Simulation summary

1. Bi2Cu4Te3Se2 (space group R-3m): HSEsol calculated band gap 0.0 eV